Simulation summary

Compound	Space group	Case	Theory	Remark	Substitution energy E_sub [eV]
MoAl2O6	P4_2/mnm	substitutional Ta on the Mo site (TaMo), substituted fraction x = 1/4	rMS-RPBEl	-	-1.8
Al2CoFe	P4/mmm	substitutional Ir on the Co site (IrCo), substituted fraction x = 1/8	r²SCAN	doubtful: it includes the strain energy of another functional's geometry	-1.0
chalcopyrite AgAlS2	I-42d	B substituting for Al, 1 in 10	HSE06	-	2.5
PtSn3S4Se4	Pm	substitutional Bi on the Sn site (BiSn) (next to 3 S and 3 Se), substituted fraction x = 1/6	rVV10	-	1.1
Hf2Ge	I4/mcm	substitutional Y on the Hf site (YHf), substituted fraction x = 1/16	r2SCAN+SOC	doubtful: it includes the strain energy of another functional's geometry	0.7
La5Si3O	Fmmm	substitutional N on the O site (NO), substituted fraction x = 1/4	r²SCAN	-	3.1
GdNiO3	Pnma	S substituting for O (4-fold site), 1 in 24	GGA-PBEsol	-	3.3
SnGe11	R3	substitutional N on the Ge site (NGe) (site 2 of 7), substituted fraction x = 1/44	HSE06	-	3.0